First-principles data

According to r2SCAN+rVV10, a single Cu adatom on W(110) with Ga in a quarter of its top layer (remark: this method missed its lab check on metal adatoms; the added element's arrangement is assumed) has a ΔE_ads from the free atom (negative = exothermic) of -3.747 eV.
According to RPBE//r2SCAN+rVV10, the reaction O-H* + O-ZnEt* → (O)2Zn* + C2H6 (later ligand exchange; following O-H* + ZnEt2 → O-ZnEt* + C2H6; the grafted Zn is bonded to one O and one OH of the surface) on hydroxylated wurtzite ZnO(0001), with 5.6 bridging OH per nm² (1.08 nm² cell) (remark: r2SCAN+rVV10 missed its lab check on barriers; may be largely strain; the polar slab has an unscreened field) has an energy barrier of 1.38 eV and a ΔE‡_rev (adsorbed products) of 0.81 eV.
At the r2SCAN+rVV10//rev-vdW-DF2 level, the reaction cyclo[C(C(C)(CH3))CHCHC(CO)CHCH]* + O* → cyclo[C(C(C)(CH2))CHCHC(CO)CHCH]* + OH* on Ru(10-11) (remark: the same calculation in rev-vdW-DF2 missed its lab check) shows an ETS − EIS, with the reactants adsorbed separately as the initial state of 1.26 eV.
At the r2SCAN+rVV10//rev-vdW-DF2 level, SiClF(ads) → SiF(ads) + Cl(ads) on CoSi(100) with mixed Co/Si termination (remark: not checked against measurements; the slab's lower magnetic state isn't used) shows a reaction energy relative to isolated adsorbed species, without coadsorbate interactions of 0.16 eV.
At the r2SCAN with a full core hole level, an O atom (neighbours Ga at 1.82 Å (which has 4 O), Ga at 1.85 Å (4 O), In at 2.29 Å (5 O)) in amorphous InGaZnO4 of low density (5.24 g/cm³) (defect-free, quenched sample 3, 1 eV broadening, energy scale calibrated to ZnO's measured peak) (remark: not checked against measurements; a learned potential made the glass) shows an oxygen K-edge photoabsorption cross section at peak 1 of 2 of 0.88 Mb and an O K-edge XANES peak height (absolute cross section, 2nd of 2 peaks) of 1.01 Mb.
At the r2SCAN on r2SCAN+rVV10 geometries level, the reaction Si-O + HCl → Si-Cl + H-O of one molecule with one Si-O bond in amorphous silicon oxycarbide with 9% C and no H (modelled as Si42C10O64) (at one 1.68 Å bond picked for a low product, with the attacked Si bonded to 3 O and 1 C, and the leaving O to 2 Si at an angle of 125° to the bond) (remark: the same calculation in r2SCAN+rVV10 missed its lab check on reaction energies; the glass is a bond-switching model) shows a reaction energy ΔE referenced to the isolated molecule and the bare glass, negative if favorable of -0.79 eV.
At the transition-state theory on r2SCAN+rVV10 level, the reaction O-[C3H9Si]* + Ru(EtCp)2 → O-Ru(EtCp)* + [C3H9Si]EtCp (Ru(EtCp)2 = bis(ethylcyclopentadienyl)ruthenium) at a full inhibitor layer of (dimethylamino)trimethylsilane (bound by SiMe3(NMe2) + H* → SiC3H9* + C2H7N; 2.5 per nm²), less one molecule per cell, on amorphous HfO2 surface bearing 6.7 OH groups per nm² (10 Pa gas pressure, 1.19 nm² cell) (remark: not checked against measurements; a higher saddle may lie on the way; an unconfirmed saddle; one patch of a glass that a learned potential made; with estimated vibrations) shows a log10 of the net rate per site in s⁻¹ at 150 °C, ignoring competing reactions of -42.8, a log10 of the net rate per site in s⁻¹ at 250 °C, ignoring competing reactions of -35.0 and a log10 of the net rate per site in s⁻¹ at 350 °C, ignoring competing reactions of -29.6.
According to harmonic transition-state theory on optB88-vdW//rev-vdW-DF2, breakdown of CH2CH already adsorbed on cobalt (0001) into CH2* and CH* (remark: the same calculation in rev-vdW-DF2 missed its lab check on barriers) has a log10 of the forward rate constant in s⁻¹ at 200 °C of 4.6, a log10 of the forward rate constant in s⁻¹ at 300 °C of 6.1, a log10 of the forward rate constant in s⁻¹ at 400 °C of 7.2 and a log10 of the reverse reaction rate per site in s⁻¹ at unit coverages and 300 °C of 6.2.